Simulation summary

tetragonal (P42/nmc) HfO2 with uncompensated vacancies on 3.12% of the O sites, clamped to the polar phase's (111) plane at 0% biaxial strain, in its own lowest orientation, Hf32O62 cell
functional: r²SCAN+rVV10
d$_{mean}$(O), bond length: 2.134 Å

fluorine-assisted abstraction H$_{2}$O* + F* → HF* + OH* on Rh(111) precovered with 11.9 F per nm², surface cell area 1.01 nm²
functional: optB88-vdW//rev-vdW-DF2
remark: the same calculation in rev-vdW-DF2 missed its lab check on clean surfaces' barriers; an adsorbed state may be short-lived; the barrier may be too low, as DFT didn't follow the whole path
reverse activation energy relative to the separately adsorbed products: 1.19 eV

In-Ga-Zn oxide (amorphous, 1:4:1 metal atomic ratio), O atom (bonded to 1 In and 2 Ga; 3.73 Å from the defect) at interstitial H (charge +1; as a hydroxyl; nearest metals Ga at 2.4 Å, Ga at 2.6 Å, In at 2.6 Å, Zn at 2.8 Å and In at 3.3 Å)
functional: LAK on r²SCAN geometries
remark: such values missed their lab check; a learned potential made the glass; includes a lasting rearrangement of the glass
¹⁷O NMR quadrupolar coupling parameter C_Q: 5.34 MHz

β-gallium sesquioxide [C2/m, monoclinic], gallium-site technetium, charge +2, spin 1, on the Ga site with 6 O at a mean 2.00 Å, about C1 symmetry, nucleus: Ga with 6 O at 1.91 to 2.18 Å, 3.17 Å from the atom with the most spin
functional: r²SCAN on HSE06 geometries
e²qQ/h for ⁶⁹Ga: 12.4 MHz
spin density integrated over the atom's Voronoi cell: 0.007 electrons

SiH$_{4}$* → SiH$_{3}$* + H* over Si-terminated Mo$_{3}$Si(110) in the presence of 3.0 CO per nm², surface cell area 1.35 nm²
functional: harmonic transition-state theory on r²SCAN+rVV10//rev-vdW-DF2
remark: the same calculation in rev-vdW-DF2 missed its lab check on clean surfaces' barriers
decadic logarithm of the forward rate coefficient in s⁻¹ at 200 °C: 11.4
decadic logarithm of the forward rate coefficient in s⁻¹ at 300 °C: 11.8
decadic logarithm of the forward rate coefficient in s⁻¹ at 400 °C: 12.0
log10 k$_{b}$ (s⁻¹ per site, unit coverages) at 300 °C: 11.8
log10 of the reactive sticking coefficient at 300 °C, neglecting site blocking by the layer: 0.0

Ni(CH$_{2}$CHCH$_{2}$)$_{2}$/Al(CH$_{3}$CH(CH$_{2}$)CH$_{3}$)3 thermal ALD process for Ni$_{2}$Al$_{3}$ on the Al-terminated Ni$_{2}$Al$_{3}$(10$\bar{1}$1) surface, doses: 10 Pa for 2 s then 100 Pa for 10 s, with 5 s purges
functional: a mean-field microkinetic model on RPBE//rev-vdW-DF2 (worse than guessing on published processes)
remark: this model missed its lab check; growth from the precursor alone may be false; the precursor already loosens a ligand as it lands; the model has no sink for the precursor's carbon, so any that stays limits growth; no growth of Ni2Al3, with solid C favoured; that may be false, as this functional puts deposition too far uphill
net Al growth per cycle at 200 °C: 0.00 atoms/nm²
net Ni growth per cycle at 200 °C: 0.00 atoms/nm²
net Al growth per cycle at 300 °C: 0.00 atoms/nm²
net Ni growth per cycle at 300 °C: 0.00 atoms/nm²
net Al growth per cycle at 400 °C: 0.00 atoms/nm²
net Ni growth per cycle at 400 °C: 0.00 atoms/nm²

intermediate in the aqueous cleavage of the Si-Cl bond of Si(SiH3)3-Cl (a cluster model of silicon after a halogen's etch) by HF, 2 further explicit waters, etchant at 1 mol/L, associative path; at this point: adduct
functional: ωB97M-V/SMD//B3LYP-D4
Wiberg bond index of the Si–Cl bond to the leaving group: 0.30
central Si atomic charge (IAO): 0.43 e
IAO charge on the leaving Cl: -0.68 e
new-bond Si–F Wiberg index: 0.42

cell of 16 BaO formula units in the NaCl structure with 1 Mg substituting for Ba, stress-free R3m reference state, axes a$_{pc}$ ≤ b$_{pc}$ ≤ c$_{pc}$, monodomain at 0 K, fixed-strain boundary conditions
functional: LDA
remark: the same calculation in r2SCAN+rVV10 missed its lab check; the cell is polar, so this may be a frozen ferroelectric's response
minimum principal static relative permittivity: 44.3
intermediate principal value of the static permittivity tensor: 46.3
largest principal component of the total (electronic + ionic) static dielectric tensor: 46.3